Computed values

formula & symmetry & method & lowest Γ-point optical phonon frequency (r2SCAN, negative if imaginary) [cm^-1] & highest Γ-point phonon frequency without LO-TO splitting (r2SCAN) [cm^-1] & lowest r2SCAN vibrational frequency among modes that double the unit cell (negative for an imaginary mode) [cm^-1] & r2SCAN most negative phonon frequency (0 if no imaginary modes) [cm^-1] & highest r2SCAN phonon frequency [cm^-1] & phonon DOS centroid (r2SCAN) [cm^-1] \\
\hline
BaW₄O₁₂ & Im-3m, #229 & r2SCAN, harmonic & 25 & 874 & 39 & 0 & 948 & 372 \\